DFT results

Calculations on CdCu2GeS2Se2 in No. 42 with PBEsol yield a bulk modulus of 73 GPa.